Computed values

PET-OMAD-S (machine-learned potential) run on Sc6InB2Sb in P4/mmm, tetragonal finished: energy of formation = -0.58 eV per atom
PET-MAD-S 1.6 (machine-learned potential) run on Sc4AlInN6 in C2/m, monoclinic finished: energy of formation = -1.66 eV per atom